First-principles data

silicon diiodide(102) surface [Pnma] by r²SCAN+rVV10 => surface formation energy 0.14 J/m^2
NaSiBO4 [I-4] by DFT-r2SCAN => extraction voltage of the most weakly bound Na atom 5.40 V, partial atomic volume of the most easily extracted sodium atom -0.9 Å3, E_bind (least tightly bound Na atom) 5.40 eV, net magnetic moment of the cell with one Na atom removed relative to the pristine cell 1 Bohr magnetons, voltage for removal of the first Na atom 5.40 V
BaPd2Zn9 [I41/amd] by DFT-r2SCAN => density ρ 7.72 g cm⁻³, formation energy ΔE_cp relative to the most competing phases 16 meV atom⁻¹, E_coh per atom 2.30 eV per atom, DOS(E_F) 0.52 per eV per atom
Pb2TeI2 [R-3m] by HSE06+D3 => atomic volume 37.2 A^3/atom
Ta4SiB5 [Cmcm] by DFT-r2SCAN => atomic volume 10.7 A^3/atom
lithium chromate [R-3] by r²SCAN+U => calculated energy band gap 3.23 eV
CsNa3C24 [P-6m2] by DFT-r2SCAN => ΔH_f 0.02 eV per atom
GdLuGaAlO6(100) surface [P21] by DFT-r2SCAN (remark: a learned potential puts a cut that couldn't be used 0.15 J/m² lower) => semilocal EA 1.39 eV, semilocal ionisation potential IP = E_vac − E_V 6.57 eV
Ca2BeWO6 [Fm-3m] by DFT-r2SCAN => atomic volume 10.5 A^3/atom
ScPt6Bi2 [I4mm] by DFT-r2SCAN => bulk elastic modulus 127 GPa
Co2ZnSb(0001) surface [P-3m1] by DFT-r2SCAN => work function φ 4.57 eV
RbAg2AsS4 [P3121], vacancy on the sulfur sublattice by the study of a defect in DD-RSH-CAM (with r²SCAN+rVV10's lattice and size correction) => E_C − E_D (DD-RSH-CAM) 2.48 eV, defect acceptor level above the VBM (DD-RSH-CAM) 2.93 eV, DD-RSH-CAM energy separation between the deepest anion vacancy level and the nearer band edge 0.61 eV
niobium(III) oxide [P-1] by DFT-r2SCAN => atomic volume 11.5 A^3/atom
LaNi4B [P6/mmm] by DFT-r2SCAN => bulk elastic modulus 154 GPa
Pd15CuBeBi7 [P1], compare: mixture by DFT-PBEsol => volume calculated with the PBEsol functional 17.41 A^3/atom, formation energy calculated with the PBEsol functional -0.248 eV per atom
BaCuGeO [P4/nmm] by r²SCAN+rVV10 => ΔH_f -1.04 eV per atom